Calculated properties

compound & space group & system & theory & result \\
\hline
BaCl$_{6}$Na$_{2}$Sn & #146 & - & PET-OMAD-S (machine-learned potential) & G$_{H}$ 6.96 GPa; Young's modulus (Voigt–Reuss–Hill average) 18.77 GPa; second-order elastic constant C$_{11}$ 29.87 GPa; second-order elastic constant C$_{12}$ 19.33 GPa; second-order elastic constant C$_{13}$ 14.89 GPa; second-order elastic constant C$_{33}$ 27.98 GPa \\
Cs$_{2}$Pb$_{2}$Se$_{4}$Sr & #12 & -1.5% biaxial strain in the (001) plane & LDA & volume 33.1 A^3/atom \\